DFT results

We ran r2SCAN on the polar Pca2₁ phase of HfO₂ with 9.38 cat.% Ti (stress-free, one Hf₂₉Ti₃O₆₄ SQS, monodomain, 1 = long axis, 3 = polarization direction with fluorite as the nonpolar reference) (remark: not checked against measurements) and found that its elastic constant C44 is 88 GPa, its elastic constant C55 is 74 GPa and its elastic constant C66 is 124 GPa.